First-principles data

We ran r2SCAN on the monoclinic CoNi₃Si₄ (011) surface (No. 6) (remark: on the first side of (011), N next to Si, H to Co) and found that its energy barrier for NH₃ dissociation from the molecularly adsorbed state (r²SCAN) is 0.78 eV and its r²SCAN transition state energy for dissociative chemisorption of NH₃ is -0.244 eV.
We ran r2SCAN on the orthorhombic CoSnY (101) surface (No. 62) (remark: on (101), N next to Co and Y, H to Co) and found that its energy barrier for NH₃ dissociation from the molecularly adsorbed state (r²SCAN) is 0.89 eV and its r²SCAN transition state energy for dissociative chemisorption of NH₃ is -0.186 eV.